1. Tl₂Te₅ (space group C2/m, #12): r²SCAN+rVV10 density 7.10 g/cm³, ΔE vs. competing phases 14 meV per atom, atomisation energy per atom 2.61 eV/atom
2. MnVSe₂ (space group Pnnm, #58): DFT (r2SCAN) density 5.71 g/cm³, atomisation energy per atom 4.22 eV/atom
3. AgZn₂InS₄ (space group Pc, #7): r²SCAN+rVV10 formation energy per atom -0.75 eV/atom
4. L12 CoPd₃, double counting: fixed, kelvin: 600: PBEsol+DMFT at 600 K with a fixed double counting DMFT magnetic-ion character of the band-edge states (lesser of the two edge values, 0 if there is no gap or a broad band defines it) 0.0 %, DMFT average long-lived local moment per Co atom 1.9 μ_B